1. cadmium telluride CdTe, Mo on the Cd site (Mo$_\text{Cd}$): r2SCAN+rVV10 (remark: this charge state isn't settled) Bader charge of the Mo atom in charge state +2 0.95 e, Bader charge of the Mo atom in charge state +1 0.90 e, Bader charge of the Mo atom in charge state 0 0.73 e